crystal & case & theory & remark & quadrupole coupling C_Q of ⁶⁷Zn [MHz] \\
\hline
a-InGaZnO$_4$ at a low density of 4.75 g/cm³ & Zn atom (bonded to 4 O; 2.48 Å from the defect) at interstitial H (charge -1; as a hydroxyl; nearest metals Zn at 2.5 Å, In at 2.9 Å, Ga at 3.3 Å, Ga at 3.4 Å and Zn at 3.6 Å) & LAK on r²SCAN geometries & such values missed their lab check; a learned potential made the glass; it may ionize in a larger cell; metals trap two of the electrons, and in HSE06 such forms are almost never as stable as charge +1; the sign means little, as η is near 1 & 19.8 \\